Simulation summary

Ba-Au-Ag compound Ba5AuAg4 [P4/mmm, #123], Ba_Au (q = 0) center, supercell of 40 atoms by r²SCAN → N(E) within ~0.4 eV of E_F 0.795 states/eV per atom